Calculated properties

According to r²SCAN, eta-Hf₃N₂ (R3̄m) has an absorption of a small sphere in water (400 to 700 nm) of 21 μm²/μm³ and an absorption of a small sphere in water (700 to 1350 nm) of 5.0 μm²/μm³.